When the reaction O-H* + O-ZrCl3* → (O)2ZrCl2* + HCl (later ligand exchange; following O-H* + ZrCl4 → O-ZrCl3* + HCl; the grafted Zr is bonded to one O and one OH of the surface) on α-cristobalite SiO2(101) with 4.9 single silanols per nm² (1.63 nm² cell) is calculated with rev-vdW-DF2//r2SCAN+rVV10 (remark: r2SCAN+rVV10 missed its lab check on barriers), the activation barrier is 0.62 eV, the reverse barrier from the adsorbed products is 0.13 eV and the ΔE‡_overall, largest rise from any state to a subsequent one, desorption step included is 0.65 eV.